Computed values

Calculations on vacancy-assisted antimony migration in RuSi (space group Pm3̄m, No. 221) (begun from Sb on an Ru site and an Ru vacancy, lowest pair configuration with Sb relocated to an Si site) with r²SCAN (remark: not checked against measurements; may not be converged with the cell's size; the host rearranges differently round the pair and the lone vacancy) yield a solute–vacancy binding energy (positive = attractive) of 0.75 eV. With r²SCAN, we obtain for vacancy-assisted tantalum migration in Nb₂N (space group P3̄1m, No. 162) (on the Nb sublattice, in a pair with one Nb vacancy) (remark: not checked against measurements) a solute–vacancy binding energy (positive = attractive) of 0.03 eV. Calculations on Ge migration by the vacancy mechanism in RuAl (space group Pm-3m) (starting from Ge on Ru's site and a vacancy of Ru, whose lowest pair has Ge moved to Al's site) with optB86b-vdW on r²SCAN geometries (remark: not checked against measurements; the host rearranges differently round the pair and the lone vacancy) yield a solute–vacancy binding energy (positive = attractive) of 0.52 eV. With optB86b-vdW on r²SCAN geometries, we obtain for vacancy-assisted aluminum migration in RhSi (space group Pnma, No. 62) (Si sublattice, paired with V_Si, lattice parameters b < a < c) (remark: not checked against measurements) a solute–vacancy binding energy (positive = attractive) of 0.06 eV. Calculations on V migration by the vacancy mechanism in NiAl (space group Pm-3m) (on Al's site, paired with a vacancy of Al) with PBEsol on r²SCAN geometries (remark: not checked against measurements; in the lowest pair an atom of Ni has filled the Al vacancy and left its own site empty) yield a solute–vacancy binding energy (positive = attractive) of 0.14 eV. Calculations on Mn migration by the vacancy mechanism in TiB2 (space group P6/mmm) (on Ti's site, paired with a vacancy of Ti) with optB86b-vdW on r²SCAN geometries (remark: not checked against measurements; may not be converged with the cell's size) yield a solute–vacancy binding energy (positive = attractive) of 0.30 eV. With RPBE on r²SCAN geometries, we obtain for vacancy-assisted potassium migration in TaB₂ (space group P6/mmm, No. 191) (on the Ta sublattice, in a pair with one Ta vacancy) (remark: not checked against measurements) a solute–vacancy binding energy (positive = attractive) of -0.01 eV. Calculations on Pt migration by the vacancy mechanism in ZrSi2 (space group Cmcm) (on Si's site, paired with a vacancy of Si, axes c < a < b) with optB86b-vdW on r²SCAN geometries (remark: not checked against measurements) yield a solute–vacancy binding energy (positive = attractive) of -0.24 eV. With RPBE on r²SCAN geometries, we obtain for Re migration by the vacancy mechanism in V2AlC (space group P63/mmc) (on Al's site, paired with a vacancy of Al) (remark: not checked against measurements) a solute–vacancy binding energy (positive = attractive) of -0.06 eV. With r²SCAN, we obtain for Cr migration by the vacancy mechanism in WC (space group P-6m2) (on W's site, paired with a vacancy of W) (remark: not checked against measurements) a solute–vacancy binding energy (positive = attractive) of 0.07 eV. Calculations on vacancy-assisted lithium migration in Al₃Ru₂ (space group I4/mmm, No. 139) (on the Al sublattice, in a pair with one Al vacancy) with r²SCAN (remark: not checked against measurements) yield a solute–vacancy binding energy (positive = attractive) of -0.06 eV. Calculations on V migration by the vacancy mechanism in RhAl (space group Pm-3m) (on Al's site, paired with a vacancy of Al) with r²SCAN (remark: not checked against measurements) yield a solute–vacancy binding energy (positive = attractive) of 0.00 eV.